Simulation summary

Calculations on orthorhombic Cd3Se2S (space group Cmc21, orthorhombic) with DFT-LDA yield a cell volume per atom of 26.3 Å³ per atom.